Calculated properties

electron-impact dissociative attachment of CoOCl2 gas forming CoOCl and Cl⁻ by B2GP-PLYP-D3(BJ)//ωB97X-D3(BJ) (remark: not checked against measurements; the double hybrid and the other functionals disagree) → thermodynamic threshold (T = 0 K) -2.71 eV
Cu (space group No. 225), Ti on Cu's site at the extrinsic stacking fault on (111) by RPBE on r2SCAN geometries (remark: not checked against measurements) → ΔE_seg (site adjacent to the fault plane, nearest position, negative = segregation favored) -0.024 eV
β-Si3N4 (space group No. 176), Zn_{i} center, N_defect = 1e20 cm^-3, charge state +2, free-carrier scattering omitted by r2SCAN + T-matrix and Boltzmann transport (remark: this method missed its lab check on dopants that give free carriers; the defect's scattering is probably a little low; this method makes the pure crystal's conductivity far too high; rough, as an atom is too loosely held to be harmonic) → average phonon-defect scattering rate at 2 THz 0.88 ns⁻¹, average phonon-defect scattering rate at 3 THz 6.9 ns⁻¹, average phonon-defect scattering rate at 4 THz 110 ns⁻¹, average phonon-defect scattering rate at 6 THz 37 ns⁻¹, average phonon-defect scattering rate at 8 THz 45 ns⁻¹, average phonon-defect scattering rate at 12 THz 47 ns⁻¹
tetragonal (P42/nmc) ZrO2 with Gd on 12.5% of the cation sites and Ta on 12.5% of the cation sites, stress-free, one quasi-random Zr24Gd4Ta4O64 cell by HSE06 hybrid DFT (remark: not checked against measurements) → min(a_pc, b_pc, c_pc) 5.118 Å, intermediate edge length of the pseudocubic cell 5.131 Å, long-axis lattice parameter of the pseudocubic cell 5.210 Å
bare C54-TiSi2(001), bis(dimethylamino)dimethylsilane adsorbed, 1.57 nm² cell by RPBE//r2SCAN+rVV10 (remark: not checked against measurements; the slab has a lower form) → energy change on adsorption of the intact molecule (negative if bound) 0.50 eV
SiO2/Si3N4 stack (structure 2), N atom (bonded to 3 Si at 1.71 to 1.74 Å; 1.7 Å from the defect's centre; 0.4 Å into the amorphous Si3N4 from the interface) at a Si dangling bond (backed by three N) (charge +1; 2.0 Å into the amorphous Si3N4 from the interface) in a stack by HSE06 ΔSCF (remark: atoms' shifts narrowly missed their lab check; one small model of the interface) → N 1s core-level shift (CLS) referenced to the same atom in the defect-free cell 1.23 eV
aq. reaction producing Si(OH)3(NH2) + SiH3(OH) from NH3 + Si(OH)3(OSiH3), 1 mol dm⁻³ in pure water, undissociated forms, no explicit solvent by PBE0-D3(BJ)/SMD//B3LYP-D4 (remark: checked against only a few measurements) → Δ_rG(25 °C) 47.3 kJ mol⁻¹
Y3Os (space group No. 62), geometry optimized at the r²SCAN level, axis convention c < a < b by HSE06 hybrid DFT → ⟨v_F⟩ 2.91 ×10⁵ m/s